Relaxed structures from a DFT study of interstitial H in amorphous In-Ga-Zn oxide (In:Ga:Zn = 3:1:2)

They can include metastable forms and reference structures, such as a clean host or a free molecule. Learned potentials proposed many of the starting structures, and made any amorphous part.

A periodic cell (Ga12HIn36O96Zn24, charge -1), relaxed in r2SCAN:
169
Lattice="12.8635 0 0 0 12.8635 0 0 0 12.8635" pbc="T T T"
In 9.879 7.77 0.028
Zn 3.146 5.814 0.216
O 10.101 9.783 0.229
Ga 11.993 9.948 0.178
In 3.666 12.251 0.218
O 6.435 1.404 0.324
Zn 4.133 8.778 0.333
O 6.084 8.824 0.324
O 12.01 7.985 0.357
O 1.311 3.031 0.512
O 10.905 3.327 0.561
In 12.835 4.593 0.61
O 4.322 4.114 0.75
O 1.296 6.388 0.807
O 2.97 10.305 0.828
O 3.496 1.267 1.037
Zn 8.309 1.329 1.171
In 6.911 10.632 1.195
O 7.903 3.427 1.3
In 6.331 6.856 1.293
O 4.192 7.062 1.311
In 9.556 4.769 1.391
O 8.486 12.029 1.372
O 8.514 6.845 1.486
O 0.085 0.616 1.636
O 5.264 11.854 1.611
Zn 11.536 1.989 1.79
O 0.008 10.424 1.767
Zn 1.809 1.843 1.926
In 5.424 0.997 2.15
O 11.413 5.554 2.065
Ga 1.774 10.148 2.221
In 12.62 7.352 2.26
O 9.869 1.104 2.549
Ga 4.474 4.275 2.549
H 0.734 4.394 2.498
O 7.721 9.424 2.673
O 6.099 5.29 2.819
Ga 8.86 7.992 2.947
O 10.668 8.235 2.863
O 1.763 8.481 2.996
Ga 9.215 12.239 3.005
O 4.9 2.668 3.306
In 3.429 7.193 3.29
In 12.631 12.162 3.298
O 7.198 1.377 3.379
In 7.306 3.491 3.363
O 1.798 11.557 3.446
O 11.949 2.798 3.542
O 9.397 4.036 3.516
O 3.241 5.148 3.516
O 10.735 11.481 3.692
O 2.033 2.152 3.776
Zn 1.39 4.948 3.879
O 5.229 7.804 4.046
O 0.159 6.597 4.147
In 11.377 4.944 4.205
Zn 10.966 9.579 4.17
O 7.996 11.812 4.335
In 10.155 2.145 4.417
O 8.055 7.3 4.408
Zn 7.421 9.925 4.527
Zn 3.68 1.998 4.716
Ga 0.527 2.273 4.793
In 6.385 6.173 4.928
O 12.571 0.564 4.996
O 3.989 12.834 5.03
Ga 2.6 11.608 5.099
Zn 7.398 0.58 5.179
O 6.69 4.094 5.24
O 12.575 9.712 5.228
O 0.339 4.168 5.342
In 1.132 8.226 5.255
O 9.338 9.649 5.304
O 2.844 7.082 5.428
O 10.417 6.198 5.624
O 2.81 9.835 5.63
O 9.315 0.847 5.781
Zn 9.548 11.624 5.779
In 4.484 8.559 5.94
O 6.231 9.672 5.99
O 10.622 3.42 6.053
In 9.005 7.831 6.242
O 4.266 2.466 6.528
O 1.229 2.039 6.651
O 7.903 6.072 6.749
O 5.247 6.657 6.705
Zn 11.742 6.72 6.843
O 1.841 12.002 6.774
In 4.458 0.221 7.039
O 6.549 0.858 6.965
In 6.269 3.116 6.977
Zn 11.861 9.839 7.022
In 0.042 0.172 7.153
In 12.452 3.588 7.245
In 9.458 4.795 7.204
Zn 3.257 6.277 7.161
O 0.592 7.358 7.177
O 11.163 11.662 7.174
Zn 9.848 1.734 7.521
O 10.645 8.36 7.542
O 8.387 11.447 7.475
O 8.375 3.057 7.786
In 6.732 10.154 7.91
In 2.45 10.302 7.905
O 4.533 11.148 7.894
O 11.737 1.724 8.008
In 2.668 2.83 8.002
O 3.415 8.379 7.966
O 11.38 5.219 8.087
In 6.626 6.47 8.318
O 7.815 8.397 8.258
O 3.203 4.849 8.42
Ga 7.487 0.179 8.543
O 0.386 9.794 8.539
Ga 9.912 11.687 8.564
O 6.155 4.289 8.711
O 3.577 1.009 8.758
O 0.853 3.642 8.927
Ga 0.256 7.966 8.896
O 9.283 0.495 9.02
O 9.054 6.015 9.371
In 9.678 8.334 9.445
O 6.612 11.627 9.378
O 0.287 12.646 9.377
Zn 7.569 3.118 9.58
O 6.766 1.333 9.864
O 1.583 7.13 9.868
O 10.329 10.506 9.904
Ga 4.782 11.205 9.862
In 12.737 2.006 9.967
Zn 4.571 4.748 9.983
Zn 1.577 5.11 9.977
O 5.378 6.573 9.968
O 11.642 7.535 10.018
In 3.805 7.932 9.976
O 2.848 10.965 9.955
Zn 2.132 0.021 10.128
O 10.953 3.338 10.114
Zn 12.389 10.928 10.11
Zn 4.836 1.396 10.173
In 11.105 5.408 10.239
O 5.335 9.45 10.188
O 1.984 1.902 10.649
O 4.862 3.056 11.116
In 8.051 5.838 11.187
O 8.461 8.073 11.234
O 8.127 3.633 11.318
O 2.979 5.009 11.334
Zn 6.886 9.274 11.334
O 4.774 12.506 11.273
O 12.855 5.353 11.453
O 0.252 9.592 11.502
Zn 6.891 0.172 11.61
In 10.045 2.428 11.666
Zn 2.05 10.261 11.651
O 12.008 1.424 11.798
In 0.717 7.403 11.836
O 2.875 8.387 11.784
O 7.454 11.089 11.984
O 8.932 0.77 12.138
In 2.991 2.955 12.182
O 9.932 5.78 12.218
O 1.699 12.264 12.161
In 9.518 11.604 12.256
O 11.664 11.675 12.279
O 6.516 5.62 12.503
In 6.328 3.494 12.643
Ga 0.06 0.122 12.663

A periodic cell (Ga12HIn36O96Zn24, charge -1), relaxed in HSE06:
169
Lattice="12.8635 0 0 0 12.8635 0 0 0 12.8635" pbc="T T T"
In 9.868 7.777 0.032
Zn 3.127 5.813 0.219
O 10.096 9.778 0.237
Ga 11.985 9.953 0.187
In 3.661 12.254 0.216
O 6.443 1.434 0.325
Zn 4.13 8.778 0.332
O 6.088 8.829 0.338
O 11.998 7.988 0.355
O 1.34 3.077 0.519
O 10.908 3.327 0.57
In 12.832 4.598 0.597
O 4.34 4.117 0.74
O 1.272 6.395 0.788
O 2.986 10.314 0.843
O 3.496 1.26 1.032
Zn 8.305 1.365 1.197
In 6.891 10.635 1.216
O 7.894 3.465 1.305
In 6.325 6.843 1.259
O 4.198 7.061 1.306
In 9.559 4.772 1.388
O 8.464 12.031 1.414
O 8.495 6.86 1.482
O 0.089 0.626 1.641
O 5.271 11.884 1.599
Zn 11.531 1.992 1.81
O 0.022 10.417 1.767
Zn 1.815 1.863 1.921
In 5.423 1.023 2.125
O 11.4 5.55 2.065
In 12.602 7.342 2.248
Ga 1.782 10.142 2.226
Ga 4.476 4.285 2.537
H 0.671 4.376 2.496
O 9.857 1.113 2.565
O 7.702 9.434 2.688
O 6.092 5.303 2.814
Ga 8.84 8.001 2.944
O 10.649 8.229 2.857
O 1.785 8.477 2.995
Ga 9.223 12.251 3.027
O 4.884 2.674 3.288
In 3.44 7.202 3.287
In 12.645 12.167 3.289
O 7.181 1.409 3.381
In 7.3 3.516 3.362
O 9.39 4.035 3.519
O 3.222 5.167 3.464
O 1.792 11.54 3.462
O 11.928 2.791 3.567
O 10.753 11.483 3.67
O 2.025 2.191 3.774
Zn 1.386 4.93 3.867
O 0.164 6.595 4.118
O 5.219 7.808 4.062
In 11.392 4.943 4.187
Zn 10.965 9.58 4.156
O 8.006 11.821 4.348
In 10.128 2.171 4.421
O 8.054 7.293 4.41
Zn 7.419 9.936 4.545
Zn 3.677 1.992 4.707
Ga 0.521 2.27 4.794
In 6.381 6.191 4.923
O 12.612 0.547 4.989
Ga 2.586 11.603 5.118
O 3.961 12.839 5.066
Zn 7.404 0.591 5.178
O 6.68 4.119 5.234
In 1.133 8.199 5.248
O 12.566 9.654 5.228
O 0.316 4.167 5.345
O 9.335 9.634 5.299
O 2.852 7.086 5.424
O 10.425 6.159 5.612
O 2.814 9.834 5.645
O 9.319 0.85 5.763
Zn 9.551 11.618 5.781
In 4.479 8.566 5.94
O 6.212 9.685 6.005
O 10.611 3.38 6.088
In 9.028 7.807 6.222
O 4.281 2.48 6.515
O 1.224 2.046 6.644
O 5.262 6.674 6.696
O 7.926 6.076 6.771
O 1.807 11.976 6.779
Zn 11.736 6.691 6.854
O 6.546 0.869 6.971
In 6.271 3.136 6.968
Zn 11.863 9.821 7.019
In 4.468 0.238 7.051
In 0.038 0.167 7.151
In 9.461 4.778 7.194
Zn 3.273 6.291 7.166
O 0.594 7.326 7.165
O 11.169 11.652 7.159
In 12.453 3.568 7.251
Zn 9.854 1.735 7.511
O 10.641 8.326 7.524
O 8.389 11.443 7.467
O 8.366 3.059 7.782
In 6.759 10.149 7.903
In 2.461 10.308 7.908
O 4.519 11.179 7.908
O 11.753 1.71 8.02
In 2.672 2.841 7.961
O 3.422 8.392 7.978
O 11.374 5.185 8.083
In 6.621 6.48 8.307
O 7.814 8.391 8.266
O 3.202 4.837 8.4
Ga 7.485 0.174 8.542
O 0.408 9.762 8.516
Ga 9.916 11.677 8.549
O 3.577 1.052 8.742
O 6.163 4.297 8.697
O 0.868 3.618 8.925
Ga 0.278 7.942 8.877
O 9.281 0.48 8.997
O 9.087 6.015 9.395
In 9.691 8.317 9.431
O 6.616 11.61 9.362
O 0.285 12.629 9.374
Zn 7.557 3.11 9.579
O 10.374 10.455 9.822
O 6.767 1.316 9.872
O 5.353 6.582 9.927
O 1.586 7.124 9.877
Ga 4.785 11.202 9.862
In 12.753 1.992 9.97
Zn 4.566 4.754 9.968
Zn 1.581 5.101 9.976
O 11.656 7.516 9.986
In 3.812 7.956 9.981
O 2.847 10.96 9.957
Zn 2.121 0.006 10.139
O 10.976 3.334 10.138
Zn 12.394 10.884 10.059
Zn 4.831 1.395 10.177
In 11.111 5.4 10.228
O 5.333 9.46 10.223
O 1.978 1.873 10.689
O 4.866 3.061 11.113
In 8.087 5.83 11.193
O 8.48 8.072 11.229
O 8.135 3.633 11.313
O 2.975 4.997 11.335
O 4.763 12.504 11.271
Zn 6.907 9.289 11.351
O 12.84 5.361 11.452
O 0.233 9.6 11.508
Zn 6.898 0.183 11.625
In 10.069 2.427 11.678
Zn 2.039 10.255 11.653
O 12.02 1.416 11.793
In 0.692 7.405 11.823
O 2.872 8.392 11.778
O 7.469 11.107 12.017
O 8.952 0.792 12.183
In 2.994 2.963 12.171
O 9.935 5.787 12.243
O 1.691 12.244 12.182
O 11.631 11.689 12.35
In 9.508 11.636 12.378
O 6.529 5.628 12.47
In 6.333 3.51 12.628
Ga 0.056 0.114 12.67
